Simulation summary

Within HSE06-D3(BJ)//r2SCAN+rVV10 with a ωB97M-V cluster correction, the etch step (*O)3SiF + PF3(g) → (*O)2SiF2 + *OPF2 (PF3 breaking the Si-O back bond) on amorphous SiO2 with 4.1 OH per nm² (at the Si that starts bonded to F at 1.58, O at 1.60, O at 1.61 and O at 1.63 Å, whose 1.63 Å bond breaks, 1.45 nm² cell) (remark: r2SCAN+rVV10 missed its lab check on barriers; one patch of a glass that a learned potential made; one site of one small amorphous model; the reference surface relaxed to a lower form; the surface is metastable, as it has a lower form) is found to have an activation barrier (from the adsorbed state) of 2.11 eV, a transition-state energy (relative to the separated reactants) of 1.67 eV, a reverse barrier of 2.93 eV and an overall barrier (largest rise from any state to a later one) of 2.11 eV.
The reaction NH3(g) → NH2* + H* (dissociative adsorption) at the two atoms of one dimer (bare Si and bare Si) on otherwise H-passivated Si(001)-2×1 surface (lateral cell area of 2.36 nm²) was studied in HSE06-D3(BJ)//r2SCAN+rVV10 with a ωB97M-V cluster correction (remark: r2SCAN+rVV10 missed its lab check on barriers), where its activation barrier (from the adsorbed state) equals 1.03 eV, its transition-state energy (relative to the separated reactants) equals -0.43 eV and its reverse barrier equals 2.07 eV.
Within HSE06-D3(BJ)//r2SCAN+rVV10, the reaction Si2H6(g) → SiH3* + SiH3* (dissociative adsorption) at the two atoms of one dimer (bare Si and bare Si) on otherwise H-covered Si0.5Ge0.5(001)-2×1 (2.46 nm² cell) (remark: r2SCAN+rVV10 missed its lab check on barriers; one random arrangement of the alloy) is found to have an activation barrier (from the adsorbed state) of 0.39 eV, a transition-state energy (relative to the separated reactants) of -0.23 eV, a reverse barrier of 2.59 eV and an overall barrier (largest rise from any state to a later one) of 0.39 eV.
The etch step (*F)(*O)TiF3 → the surface without it + TiF4(g) (TiF4 leaving; once the site has reacted with 4 HF) on bare anatase TiO2(101) (1.16 nm² cell) was studied in HSE06-D3(BJ)//r2SCAN+rVV10 (remark: not checked against measurements; the products lie above the transition state; the saddle covers only part of the step), where its activation barrier (from an intermediate) equals 0.37 eV and its overall barrier (largest rise from any state to a later one, desorption included) equals 1.74 eV.
The etch step *Ga + *NH + HCl(g) + H2O(g) → *Ga-Cl + *NH-H + H2O(g) (HCl splitting its H-Cl bond over Ga and NH, with H2O as the proton's relay) on GaN(10-10) with all top-layer Ga and N atoms singly terminated by OH and H, respectively (0.99 nm² slab model) was studied in r2SCAN+rVV10 (remark: not checked against measurements), where its activation barrier (from the adsorbed state) equals 1.59 eV, its transition-state energy (relative to the separated reactants) equals 0.46 eV, its reverse barrier (from the adsorbed products) equals 0.21 eV and its overall barrier (largest rise from any state to a later one, desorption included) equals 1.95 eV.
Within rev-vdW-DF2//r2SCAN+rVV10, the etch step *SnF + *O + HF(g) + HF(g) → *SnF-F + *O-H + HF(g) (HF splitting its H-F bond over SnF and O, with a second HF as the proton's relay) on fluorinated rutile SnO2(110), with 4.7 terminal F and 4.7 bridging F per nm² (1.29 nm² slab model) (remark: not checked against measurements; a higher saddle may lie on the way; sensitive to the slab's thickness; the saddle covers only a later part of the step) is found to have an activation barrier (from the adsorbed state) of 1.34 eV and a transition-state energy (relative to the separated reactants) of 0.58 eV.
The reaction C4H10O3P* + H* → BuPO3H2 at a full inhibitor layer of butylphosphonic acid (bound by BuPO3H2 + OH* → PC4H10O3* + H2O; 3.3 per nm²) on a-HfO₂ with a surface OH coverage of 6.7 per nm² (slab cell with a surface area of 1.19 nm²) was studied in HSE06-D3(BJ)//r2SCAN+rVV10 (remark: r2SCAN+rVV10 missed its lab check on layers' densities and losses; an unconfirmed saddle; one patch of a glass that a learned potential made; other bonds change too), where its activation barrier equals 0.81 eV.
Within optB88-vdW//r2SCAN+rVV10, the reaction Ru(PhEt)(Et-chd) → Ru(PhEt)* + Et-chd (Ru(PhEt)(Et-chd) = (1-ethyl-1,4-cyclohexadiene)(ethylbenzene)ruthenium) on a-Ta₂O₅ with a surface OH coverage of 4.7 per nm² (slab cell with a surface area of 1.27 nm²) (remark: r2SCAN+rVV10 missed its lab check on barriers; a lower path may exist; a structure isn't fully relaxed; one patch of a glass that a learned potential made; the saddle may be that of another motion; the slab has a lower form) is found to have an activation barrier (from the adsorbed state) of 2.62 eV and a transition-state energy (relative to the separated reactants) of 0.96 eV.
The etch step (*N)SiF3 + HCl(g) → *NH + SiClF3(g) (HCl breaking the last Si-N back bond; once the site has reacted with 2 HF) on amorphous Si3N4 with 4.3 NH2 and 4.3 NH per nm² (at the Si that starts bonded to F at 1.58, F at 1.58, F at 1.58 and N at 1.67 Å, whose 1.67 Å bond breaks, 1.16 nm² cell) was studied in HSE06-D3(BJ)//r2SCAN+rVV10 (remark: r2SCAN+rVV10 missed its lab check on barriers; its edge-sharing tetrahedra may be unusually reactive; one patch of a glass that a learned potential made; one site of one small amorphous model; the surface is metastable, as it has a lower form), where its activation barrier (from the adsorbed state) equals 0.66 eV, its transition-state energy (relative to the separated reactants) equals 0.38 eV, its reverse barrier (from the adsorbed products) equals 0.26 eV and its overall barrier (largest rise from any state to a later one, desorption included) equals 0.80 eV.
Within r2SCAN+rVV10, the reaction WF6 → WF5* + F* (dissociative adsorption) on Ru(0001)-(2×2)-O surface (0.25 ML, hcp sites) (lateral cell area of 1.01 nm²) (remark: this method missed its lab check on barriers; the saddle covers only part of the step) is found to have an activation barrier (from an intermediate) of 0.29 eV, a transition-state energy (relative to the separated reactants) of -0.95 eV, a reverse barrier of 0.07 eV and an overall barrier (largest rise from any state to a later one) of 0.29 eV.
Within r2SCAN+rVV10, the reaction Si-H + HF → Si-F + H2 of one molecule with one Si-H bond in silicon-rich a-SiN:H ([H] = 13 at.%, cell composition Si₅₂N₅₆H₁₆) (via the lowest-energy TS located among the bonds studied) (remark: barely checked against measurements; the glass is a bond-switching model; probably about 0.2 eV too low, to judge by coupled cluster on molecules) is found to have an activation barrier (from the molecule's lowest state beside the bond) of 1.10 eV.
Within ωB97M-V//r2SCAN+rVV10, the ligand transfer F* + BBr3 → Br* + BFBr2, which hands Br to a top Al atom (originally bonded to 3 O and 3 F) on (0001) surface of fluorinated α-Al₂O₃, 15.3 F atoms/nm² (A = 1.37 nm² per surface cell) (remark: r2SCAN+rVV10 missed its lab check on barriers; a surface atom is also pulled from its site) is found to have an activation barrier (from the adsorbed state) of 2.66 eV, a transition-state energy (relative to the separated reactants) of 2.29 eV, a reverse barrier (from the adsorbed products) of 0.74 eV and an overall barrier (largest rise from any state to a later one, desorption included) of 2.66 eV.
Within RPBE//r2SCAN+rVV10, the reaction Si3H8(g) → Si2H5* + SiH3* (dissociative adsorption) at the two atoms of one dimer (bare Ge and bare Ge) on otherwise H-passivated Ge(001)-2×1 surface (lateral cell area of 2.56 nm²) (remark: r2SCAN+rVV10 missed its lab check on barriers; one fragment hasn't reached its own site) is found to have an activation barrier (from the adsorbed state) of 0.82 eV, a transition-state energy (relative to the separated reactants) of 0.99 eV and an overall barrier (largest rise from any state to a later one) of 0.99 eV.
The etch step Br2(g) → Br (on 1 O and 2 Sr) + Br (on 2 Sr) (Br2 breaking its Br-Br bond) on bare tetragonal SrTiO3(001), SrO-ended (1.21 nm² cell) was studied in ωB97M-V//r2SCAN+rVV10 (remark: not checked against measurements), where its activation barrier (from the start of the path) equals -0.07 eV, its transition-state energy (relative to the separated reactants) equals -1.55 eV, its reverse barrier equals 0.28 eV and its overall barrier (largest rise from any state to a later one) equals 0.00 eV.
Within RPBE//r2SCAN+rVV10, the reaction aniline → C6H6N* + H* (by C-H scission) on clean Mo(110) (slab cell with a surface area of 1.12 nm²) (remark: r2SCAN+rVV10 missed its lab check on barriers) is found to have an activation barrier (from the adsorbed state) of 0.92 eV and a transition-state energy (relative to the separated reactants) of -0.36 eV.
The reaction SiCl4(g) → SiCl3* + Cl* (dissociative adsorption; SiCl3 goes to the C atom and Cl to the Si atom) at an atom of a step's edge and the lower terrace's nearest (bare C and bare Si) on 4H-SiC(0001) with single-bilayer steps and hydrogen passivation everywhere but the reaction site (lateral cell area of 2.62 nm²) was studied in rev-vdW-DF2//r2SCAN+rVV10 (remark: r2SCAN+rVV10 missed its lab check on barriers), where its activation barrier (from the adsorbed state) equals 0.01 eV, its transition-state energy (relative to the separated reactants) equals -0.34 eV, its reverse barrier equals 1.97 eV and its overall barrier (largest rise from any state to a later one) equals 0.01 eV.
Within rev-vdW-DF2//r2SCAN+rVV10, the reaction [C6H6N]* + Mo(NtBu)2(NMe2)2 → NMe2* + [C6H6N]Mo(NtBu)2(NMe2) (Mo(NtBu)2(NMe2)2 = bis(tert-butylimido)bis(dimethylamido)molybdenum) at a full inhibitor layer of aniline (bound by aniline → C6H6N* + ½ H2; 4.5 per nm²) on clean TiN(100) (slab cell with a surface area of 1.78 nm²) (remark: not checked against measurements; from a constrained structure, not a true saddle; its electronic state is in doubt) is found to have an activation barrier (from the adsorbed state) of 6.22 eV.
Within HSE06-D3(BJ)//r2SCAN+rVV10, the reaction C6H6N* + H2O → aniline + OH* at a full inhibitor layer of aniline (bound by aniline + OH* → C6H6N* + H2O; 2.3 per nm²) on hydroxylated monoclinic ZrO₂(-111) with 4.5 bridging OH nm⁻² (slab cell with a surface area of 1.33 nm²) (remark: r2SCAN+rVV10 missed its lab check on layers' densities and losses) is found to have an activation barrier (from the adsorbed state) of 0.32 eV, a transition-state energy (relative to the separated reactants) of -0.56 eV, a reaction energy (from the separated reactants to the adsorbed products) of -1.09 eV, a reaction energy (from the separated reactants to the separated products) of 0.35 eV and a desorption energy of the gaseous product of 1.44 eV.
Within rev-vdW-DF2 on r2SCAN+rVV10 geometries, the reaction Si-O + NH3 → Si-NH2 + H-O of one molecule with one Si-O bond in amorphous MgSiO3 (at one 1.61 Å bond picked as typical, with the attacked Si bonded to 4 O, and the leaving O to 1 Si and 3 Mg at angles of 82°, 99° and 113° to the bond) (remark: barely checked against measurements; a learned potential made the glass; other bonds change too; probably about 0.2 eV too low, to judge by coupled cluster on molecules; the search is unsure in glasses with a metal; includes the molecule's move from another atom, where it may react more easily; the attacked bond doesn't fully break) is found to have an activation barrier (from the molecule's lowest state beside the bond) of 1.41 eV.
The etch step *AsH2 + *AsH → *As + AsH3(g) (AsH3 forming from AsH2 and a neighbouring AsH; once the site has reacted with 3 HF) on clean In₀.₅Ga₀.₅As(110) (A = 1.46 nm² per surface cell) was studied in rev-vdW-DF2//r2SCAN+rVV10 (remark: not checked against measurements; a higher saddle may lie on the way; the alloy is an ordered stand-in; the initial surface may have a lower form; the saddle covers only a later part of the step), where its activation barrier equals 0.78 eV.
Within RPBE//r2SCAN+rVV10, the reaction PH3(g) → PH2* + H* (dissociative adsorption) at the two atoms of one dimer (bare Ge and bare Ge) on clean Si0.75Ge0.25(001)-2×1, strained to the lattice of Si (−1.0%) (2.36 nm² cell) (remark: r2SCAN+rVV10 missed its lab check on barriers; one random arrangement of the alloy; the adsorbed state is at another site) is found to have an activation barrier (from the adsorbed state) of 1.11 eV.